First-principles data

crystal; symmetry; system; functional; remark; result; lab value
Ga2 Se3; I4_1md; absolute temperature 300 K; r2SCAN+rVV10; -; "lattice thermal conductivity (a) 2.9 W/(m K); lattice thermal conductivity (b) 2.9 W/(m K); lattice thermal conductivity (c) 2.3 W/(m K)"; "Ga2 Se3 (defect zinc blende, F-43m): thermal conductivity 0.51 W/(m K) (lattice part); Ga2 Se3 (phase not stated): thermal conductivity 0.005 W/(cm K) (298 K, lattice part)"
brookite (TiO2); -; mobile holes (h⁺); r2SCAN with spin–orbit coupling; -; "Seebeck coefficient at 600 K (doping 1e+18 per cm³) 731 μV/K; Seebeck coefficient at 600 K (doping 1e+19 per cm³) 534 μV/K; Seebeck coefficient at 600 K (doping 1e+20 per cm³) 342 μV/K; Seebeck coefficient at 600 K (doping 1e+21 per cm³) 185 μV/K"; -
monoclinic perovskite BiScO3; -; -; r²SCAN; -; "mean phonon frequency (Bi) 103 cm-1; mean phonon frequency (Sc) 279 cm-1; mean phonon frequency (O) 384 cm-1"; -
Ag2InAlSe4; I-4; -; r2SCAN+rVV10 and r2SCAN; signs depend on the cell's orientation; "piezoelectric stress coefficient (e14) 0.33 C/m²; piezoelectric stress coefficient (e15) -0.01 C/m²; piezoelectric stress coefficient (e31) -0.03 C/m²; piezoelectric stress coefficient (e36) 0.15 C/m²"; -
Ba2 Sb2 Sr1; P-3m1; absolute temperature 300 K; r2SCAN+rVV10; -; "frequency below which heat is carried (50%) 30 cm-1; frequency below which heat is carried (90%) 96 cm-1"; -
Mo3 Se6 Te2 W1; P3m1; -; HSE06 with spin–orbit coupling; -; "undoped Seebeck coefficient (600 K) -177 μV/K; undoped Seebeck coefficient (900 K) -167 μV/K"; -
As1 Ca1 Mg1 P1 Sr1; Cmc2_1; -; r2SCAN+rVV10; -; "rms displacement along one axis at 0 K (Sr) 0.046 Å; rms displacement along one axis at 0 K (Ca) 0.051 Å; rms displacement along one axis at 0 K (Mg) 0.057 Å; rms displacement along one axis at 0 K (As) 0.044 Å; rms displacement along one axis at 0 K (P) 0.052 Å"; -
Nb1 Te3; Cmcm; -; r²SCAN; -; "plasma energy (a) 4.3 eV; plasma energy (b) 1.2 eV; plasma energy (c) 2.8 eV"; -
Ca3 Li1 O6 Sb1; R-3c; -; r²SCAN; -; isochoric specific heat at 298 K 0.635 J/(g K); -
NiIrSbO6; P42nm; -; r2SCAN+U and HSE06; -; "strongest infrared line 508 cm-1; strongest infrared line's intensity 2537 km/mol; total infrared intensity 9113 km/mol; highest polar longitudinal frequency 782 cm-1"; -
F3 La1; P6_3cm; -; r²SCAN; signs depend on the cell's orientation; "ions' part of the Pockels coefficient (r33) -0.48 pm/V; ions' part of the Pockels coefficient (r51) -0.41 pm/V; ions' part of the Pockels coefficient (r13) -0.29 pm/V"; -
Ga4 Mn1 S8 Zn1; C2; absolute temperature 300 K; r²SCAN; -; "lattice thermal conductivity 11 W/(m K); isotopically pure lattice thermal conductivity 11 W/(m K); lattice thermal conductivity in 100 nm grains 4.8 W/(m K); lattice thermal diffusivity 6.3 mm²/s; isochoric heat capacity 1.73 MJ/(m³ K); heat capacity weighted anharmonic linewidth percent of frequency 0.96"; -
AgZn2GaS4; I-42m; -; r²SCAN; -; "rms displacement at 298 K (S, c) 0.099 Å; rms displacement at 298 K (S, perpendicular to c) 0.096 Å"; -
rhombohedral Ca3SiO5; R3m; -; r²SCAN; -; "thermal expansion at 300 K (a) 8.0 ppm/K; thermal expansion at 300 K (b) 8.0 ppm/K; thermal expansion at 300 K (c) 10.6 ppm/K"; -
Ba1 Mg1 Sb2 Sr1; Cmc2_1; mobile electrons; r2SCAN with spin–orbit coupling; The undoped crystal's own electrons and holes change the coefficient by 10 μV/K or more up to 10¹⁸ per cm³ at 900 K, and the second set's often at heavier doping and lower temperature too. Those values hang on the gap, and on giving electrons and holes the same relaxation time. r2SCAN usually makes a gap too narrow. HSE06 gives these bands a gap of 0.87 eV; "Seebeck coefficient at 900 K (doping 1e+18 per cm³) -414 μV/K; Seebeck coefficient at 900 K (doping 1e+19 per cm³) -330 μV/K; Seebeck coefficient at 900 K (doping 1e+20 per cm³) -155 μV/K"; -
In1 La1 Te2; Amm2; -; r2SCAN+rVV10; -; "highest mode slope 3.6 cm-1/GPa; highest mode Gruneisen parameter 1.20; least Gruneisen parameter of modes from 50 cm-1 1.1; bulk modulus 52 GPa"; -